First-principles data

Q: What does a learned potential give for CePd6Bi [P4/mmm, #123]?
A: The energy of the lowest competing structure from a structure search relative to this crystal (both relaxed with an MLIP only) is -7 meV per atom.